hydrolysis of the Si–F bond of Si(OH)3-F in water, no further explicit waters, etchant at 1 mol/L, associative path / PBE0-D3(BJ)/SMD//B3LYP-D4 (remark: this method missed its lab check) / ΔG of the reactant complex vs. separated reactants (25 °C): 2.6 kJ/mol / ΔG(INT) vs. separated reactants (adduct, 25 °C): 41.1 kJ/mol / ΔG_TS2 (Si-F breaking + H transfer, T = 25 °C, relative to the free reactants): 130.6 kJ/mol / relative Gibbs energy of the post-reaction complex (25 °C, separated reactants as zero): 35.8 kJ/mol
the aqueous cleavage of the Si-O bond of Si(OH)3-OAs(OH)2 (a cluster model of arsenic-doped oxide) by two HF, 3 further explicit waters, etchant at 1 mol/L, its parts already together, associative path / PBE0-D3(BJ)/SMD//B3LYP-D4 (remark: this method missed its lab check) / ΔG of the reactant complex vs. separated reactants (25 °C): 11.0 kJ/mol / first transition-state free energy referenced to the reactants at infinite separation (silicon–fluorine bond formation, 25 °C): 55.9 kJ/mol / Gibbs free energy of the first intermediate (adduct) relative to the separated reactants at 25 °C: 25.4 kJ/mol / ΔG(TS2, 2 H transfers) vs. separated reactants at 25 °C: 43.8 kJ/mol / relative free energy at 25 °C of the adduct formed as the second intermediate, with the sum of the isolated reactants set to zero: 36.7 kJ/mol / Gibbs free energy change from the isolated reactants to transition state 3 (silicon–oxygen bond scission) at 25 °C: 38.6 kJ/mol
Si-O bond rupture in Si(OH)2F-OH by HF accompanied by HCl in aqueous solution, 3 further explicit waters, etchant at 1 mol/L, its parts already together, associative path / ωB97M-V/SMD//B3LYP-D4 (remark: this method missed its lab check) / ΔG of the reactant complex vs. separated reactants (25 °C): 15.7 kJ/mol / relative Gibbs energy of TS1 (Si-F bond forming and H transfer, 25 °C, separated reactants taken as zero): 43.8 kJ/mol / Gibbs free energy of the first intermediate (adduct) relative to the separated reactants at 25 °C: 22.5 kJ/mol / relative free energy at 25 °C of the adduct formed as the second intermediate, with the sum of the isolated reactants set to zero: 8.8 kJ/mol / Gibbs free energy change from the isolated reactants to transition state 3 (silicon–oxygen bond scission) at 25 °C: 14.0 kJ/mol / relative Gibbs energy of the post-reaction complex (25 °C, separated reactants as zero): -9.0 kJ/mol
breaking of the Si-O bond of Si(OH)3-OH with H3PO4 as the aqueous etchant, no further explicit waters, etchant at 1 mol/L, associative path / ωB97M-V/SMD//B3LYP-D4 (remark: this method missed its lab check) / ΔG of the reactant complex vs. separated reactants (25 °C): 15.0 kJ/mol / relative Gibbs energy of TS1 (Si-O bond forming and H transfer, 25 °C, separated reactants taken as zero): 60.1 kJ/mol / Gibbs free energy of the first intermediate (adduct) relative to the separated reactants at 25 °C: 33.5 kJ/mol / relative free energy at 25 °C of the adduct formed as the second intermediate, with the sum of the isolated reactants set to zero: 31.1 kJ/mol / free energy of the second transition state (Si–O bond breaking) relative to the isolated reactants at 25 °C: 33.6 kJ/mol / relative Gibbs energy of the post-reaction complex (25 °C, separated reactants as zero): 3.2 kJ/mol
OH⁻-induced Si–Si cleavage of SiH2(SiH3)-SiH3 in water (cluster model for Si), 1 further explicit water, etchant at 1 mol/L, associative path / ωB97M-V/C-PCM//B3LYP-D4 (remark: this method missed its lab check; with so few waters the separated reactants lie too high, so the etchant seems too reactive) / ΔG of the reactant complex vs. separated reactants (25 °C): 31.0 kJ/mol / Gibbs free energy of the first intermediate (adduct) relative to the separated reactants at 25 °C: -15.0 kJ/mol / ΔG_TS2 (Si-Si breaking, T = 25 °C, relative to the free reactants): -5.8 kJ/mol / ΔG of the second intermediate vs. separated reactants (bond broken, new group bound to the center, 25 °C): -17.4 kJ/mol / free energy of the third activated complex (H transfer) relative to the sum of the individual reactant free energies at 25 °C: -15.0 kJ/mol / relative Gibbs energy of the post-reaction complex (25 °C, separated reactants as zero): -89.5 kJ/mol
the aqueous cleavage of the Sc-O bond of Sc(OH)2(H2O)-OSi(OH)3 (a cluster model of a silicate of Sc) by H2O2 (keeping its O-O bond), 3 further explicit waters, etchant at 1 mol/L, a path on which the metal first binds the new group / ωB97M-V/SMD//B3LYP-D4 (remark: this method missed its lab check; includes the metal's uptake of water; the metal may hold too few waters; forms with a further bridge, which can be much lower, were left out) / ΔG of the reactant complex vs. separated reactants (25 °C): -52.7 kJ/mol / first transition-state free energy referenced to the reactants at infinite separation (scandium–oxygen bond formation, 25 °C): -19.0 kJ/mol / relative Gibbs energy of intermediate 1 (bond intact, new group other than H2O on the metal center, 25 °C, separated reactants = 0): -39.6 kJ/mol / ΔG(TS2, 2 H transfers) vs. separated reactants at 25 °C: -18.5 kJ/mol / ΔG(separated reactants → Int2) at 25 °C, with the bond still intact and a new ligand other than water on the metal: -55.2 kJ/mol / Gibbs free energy change at 25 °C from the separated reactants to the third transition state (2 H transfers): -19.9 kJ/mol
HCl-induced splitting of InCl2(H2O)-OIn(OH)2(H2O) (In2O3 model cluster) at its In–O bond under aqueous conditions, 3 further explicit waters, etchant at 1 mol/L, its parts already together, a path on which the metal first binds the new group / LC-ωPBE-D3(BJ)/SMD//B3LYP-D4 (remark: this method missed its lab check; includes the metal's uptake of water; the metal may hold too few waters; forms with a further bridge, which can be much lower, were left out) / ΔG of the reactant complex vs. separated reactants (25 °C): -69.0 kJ/mol / first transition-state free energy referenced to the reactants at infinite separation (indium–chlorine bond formation, 25 °C): -58.9 kJ/mol / intermediate free energy referenced to the free reactants (bond not yet broken, entering group other than water bonded to the metal, 25 °C): -93.2 kJ/mol / free energy of the second transition state (In–O bond breaking) relative to the isolated reactants at 25 °C: -54.2 kJ/mol / relative Gibbs energy of the post-reaction complex (25 °C, separated reactants as zero): -62.6 kJ/mol
aqueous cleavage of the Ge-Ge bond of GeH3-GeH3 (a cluster model of germanium) by acid hydrolysis with H3O⁺, 3 further explicit waters, etchant at 1 mol/L, direct path with no adduct / r2SCAN-D4/SMD//B3LYP-D4 (remark: this method missed its lab check) / ΔG of the reactant complex vs. separated reactants (25 °C): 34.3 kJ/mol / Gibbs free energy of the transition state (Ge–O formation, Ge–Ge cleavage and 2 H transfers) relative to the separated reactants at 25 °C: 179.4 kJ/mol / relative Gibbs energy of the post-reaction complex (25 °C, separated reactants as zero): 46.3 kJ/mol